Simulation summary

As measured, TiO2 (rutile, P42/mnm) has a mean surface energy of 2.2 J/m² (anhydrous surface). With WC, we obtain for the (0 0 1) surface plane of titania (Pnma) (film thickness 13.6 Å) (remark: doubtful: it includes the strain energy of another functional's geometry) a surface energy σ of 0.92 J/m². Calculations on the (1 0 0) surface plane of Al₂InP₂As (Imm2) (film thickness 8.0 Å) with PBE (remark: doubtful: it includes the strain energy of another functional's geometry) yield a surface energy σ of 0.70 J/m². With r2SCAN, we obtain for the (0 1 0) surface plane of ordered AlAs₀.₅P₀.₅ (Pmc2₁) (film thickness 20.4 Å) (remark: doubtful: it includes the strain energy of another functional's geometry) a surface energy σ of 0.81 J/m². With optB88-vdW, we obtain for the (112̄0) surface plane of GaAg₂Ba (R3̄m) (film thickness 4.6 Å) (remark: doubtful: it includes the strain energy of another functional's geometry) a surface energy σ of 0.78 J/m². Calculations on the (11-20) surface of CdHgTe2 (R3m) (9.2 Å film) with WC (remark: doubtful: it includes the strain energy of another functional's geometry) yield a surface energy σ of 0.27 J/m². Calculations on the (1 1 0) surface plane of tetragonal zircon bismuth orthovanadate (film thickness 7.8 Å) with SevenNet-0 (machine-learned potential) yield a surface energy σ of 0.51 J/m². Measurements on SiO2 (phase not stated) find a mean surface energy of 0.307 J/m² (silica). Calculations on the (1 1 0) surface plane of beta-cristobalite silicon dioxide (I4̄2d) (film thickness 10.6 Å) with PBEsol yield a surface energy σ of 2.03 J/m². With revPBE, we obtain for the (0 1 0) surface plane of PtZrSi₂ (Pmc2₁) (film thickness 6.9 Å) (remark: doubtful: it includes the strain energy of another functional's geometry) a surface energy σ of 2.30 J/m². Calculations on the (110) surface of Co2Ag (I4/mmm) (9.4 Å film) with EAM (force field) yield a surface energy σ of 1.46 J/m². With r2SCAN, we obtain for the (112̄0) surface plane of ZnCdSeTe (R3m) (film thickness 6.6 Å) (remark: doubtful: it includes the strain energy of another functional's geometry) a surface energy σ of 0.36 J/m². With PBE+D3(BJ), we obtain for the (112̄0) surface plane of GaTlZnO₄ (R3m) (film thickness 6.8 Å) (remark: doubtful: it includes the strain energy of another functional's geometry) a surface energy σ of 1.02 J/m². Calculations on the (0 1 0) surface plane of Al₃AsSb₂ (Imm2) (film thickness 6.4 Å) with rSCAN (remark: doubtful: it includes the strain energy of another functional's geometry) yield a surface energy σ of 0.70 J/m². With LDA, we obtain for the (101̄0) surface plane of Ti₂HfN₃ (P3̄m1) (film thickness 10.6 Å) (remark: doubtful: it includes the strain energy of another functional's geometry) a surface energy σ of 3.13 J/m². Calculations on the (0 1 0) surface plane of CSi₂N₄ (P2₁/m) (film thickness 5.5 Å) with r2SCAN yield a surface energy σ of 0.99 J/m². Calculations on the (0 1 0) surface plane of Nb₂TaN₃ (Amm2) (film thickness 7.3 Å) with MACE-MPA-0 (machine-learned potential) yield a surface energy σ of 2.48 J/m². Calculations on the (0 1 0) surface plane of ordered Ga₀.₅Al₀.₅N (Cm) (film thickness 4.8 Å) with r2SCAN (remark: doubtful: it includes the strain energy of another functional's geometry) yield a surface energy σ of 2.29 J/m². Calculations on the (100) surface of RuVO4 (Cmmm) (9.8 Å film) with SevenNet-l3i5 (machine-learned potential) yield a surface energy σ of 1.04 J/m². When Mo (bcc, Im-3m) is measured, the mean surface energy is 2.2 J/m². With PBEsol, we obtain for the (1 1 0) surface plane of molybdenum (film thickness 11.2 Å) (remark: doubtful: it includes the strain energy of another functional's geometry) a surface energy σ of 3.14 J/m². Calculations on the (1 1 0) surface plane of AuLa (Pm3̄m) (film thickness 10.5 Å) with PBE (remark: doubtful: it includes the strain energy of another functional's geometry) yield a surface energy σ of 0.84 J/m². Calculations on the (112̄0) surface plane of Al₂CS (R3m) (film thickness 3.5 Å) with PBE+D2 (remark: doubtful: it includes the strain energy of another functional's geometry) yield a surface energy σ of 0.93 J/m². Calculations on the (0 1 0) surface plane of ordered Mg₀.₂₅Zn₀.₇₅O (Cm) (film thickness 8.2 Å) with PBE yield a surface energy σ of 1.00 J/m². Calculations on the (112̄0) surface plane of HfTiCN (R3m) (film thickness 6.3 Å) with PBEsol (remark: doubtful: it includes the strain energy of another functional's geometry) yield a surface energy σ of 3.36 J/m². With PBEsol, we obtain for the (0 1 0) surface plane of CuCoSi₂ (Pmn2₁) (film thickness 10.3 Å) a surface energy σ of 2.03 J/m². With PBEsol, we obtain for the (1 1 0) surface plane of Al₂CoRu (P4/mmm) (film thickness 10.3 Å) a surface energy σ of 2.47 J/m². Calculations on the (010) surface of MgZn2O3 (Imm2) (9.7 Å film) with PBE (remark: doubtful: it includes the strain energy of another functional's geometry) yield a surface energy σ of 0.98 J/m². Calculations on the (0 1 0) surface plane of GaMn₂B (Pmn2₁) (film thickness 19.4 Å) with PBEsol yield a surface energy σ of 1.75 J/m². With r²SCAN+SOC, we obtain for the (0 1 0) surface plane of IrGe (Pnma) (film thickness 7.1 Å) (remark: doubtful: it includes the strain energy of another functional's geometry) a surface energy σ of 1.71 J/m². With r2SCAN, we obtain for the (110) surface of Ta2RuCo (P4/mmm) (8.5 Å film) (remark: doubtful: it includes the strain energy of another functional's geometry) a surface energy σ of 2.80 J/m². With PET-OMat-S (machine-learned potential), we obtain for the (0 1 0) surface plane of CuAg₂Sb (Pmn2₁) (film thickness 10.3 Å) a surface energy σ of 0.32 J/m². Calculations on the (112̄0) surface plane of Ge₃C (P3m1) (film thickness 7.2 Å) with PET-OMat-S (machine-learned potential) yield a surface energy σ of 0.33 J/m². Calculations on the (0 1 0) surface plane of VTa₄ (Fmmm) (film thickness 6.9 Å) with PBE (remark: doubtful: it includes the strain energy of another functional's geometry) yield a surface energy σ of 2.48 J/m². With PBE, we obtain for the (0 0 1) surface plane of indium orthoniobate (P2/c) (film thickness 5.2 Å) a surface energy σ of 0.96 J/m².